Computed values

1. reaction ZnH(CF3)(g) → Zn(CF3)(g) + H(g): B2GP-PLYP-D3(BJ)//ωB97X-D3(BJ) (remark: not checked against measurements) bond dissociation energy at 0 K 3.26 eV
2. the gas-phase dissociation Cu(dmap) → Cu + dmap, dmap: 1-dimethylamino-2-propoxo: PBE0-D3(BJ)//ωB97X-D3(BJ) (remark: not checked against measurements) bond dissociation energy at 0 K 2.77 eV
3. reaction Ta(NH2)3(g) → Ta(NH2)2(g) + NH2(g): PBE0-D3(BJ)//ωB97X-D3(BJ) (remark: not checked against measurements) bond dissociation energy at 0 K 4.22 eV
4. gas-phase dissociation Ta(O)H(OiPr)2 → TaO(OiPr)2 + H: B2GP-PLYP-D3(BJ)//ωB97X-D3(BJ) (remark: not checked against measurements) bond dissociation energy at 0 K 3.45 eV
5. gas-phase dissociation SiEt(NMe2)3 → SiEt(NMe2)2 + NMe2: B2GP-PLYP-D3(BJ)//ωB97X-D3(BJ) (remark: not checked against measurements) bond dissociation energy at 0 K 4.14 eV
6. reaction Ir(CO)(NO)(g) → Ir(NO)(g) + CO(g): CCSD(T)//ωB97X-D3(BJ) (remark: not checked against measurements; some of this molecule's thresholds have a large triples correction) bond dissociation energy at 0 K 2.40 eV
7. reaction TaH2Cl3(g) → TaH2Cl2(g) + Cl(g): r2SCAN-D4//ωB97X-D3(BJ) (remark: not checked against measurements) bond dissociation energy at 0 K 4.34 eV
8. gas-phase dissociation ReO(OMe) → ReO + OCH3: PBE0-D3(BJ)//ωB97X-D3(BJ) (remark: not checked against measurements; a ground state's spin is unsure; lacks the spin-orbit correction) bond dissociation energy at 0 K 4.59 eV